Calculations on V$_\text{Au}^{0}$ in AuCuIn$_4$ intermetallic (P4/mmm) (relative to the pure elements, supercell of 24 atoms) with vdW-DF2 (remark: doubtful: it includes the strain energy of another functional's geometry) yield a formation energy of -0.2 eV.
Calculations on the (001) facet of Ba$_2$Cu$_4$Zn$_5$ intermetallic (C2/m) (12.4 Å slab) with hybrid DFT (HSE06) (remark: doubtful: it includes the strain energy of another functional's geometry) yield a surface energy of 0.7 J/m2.
Calculations on V$_\text{As}^{0}$ (site 1 of 3) in strontium magnesium copper arsenide (Sr$_2$MgCu$_3$As$_4$) (P$\bar{4}$m2) (supercell size: 40 atoms) with DFT (PBEsol) yield a density of states within about 0.4 eV of the Fermi level of 0.161 states/eV per atom.
With hybrid DFT (HSE06), we obtain for the (100) surface of Pd2CuIn (I4/mmm) (8.1 Å film) a density of states within about 0.2 eV of the Fermi level of 0.321 states/eV per atom.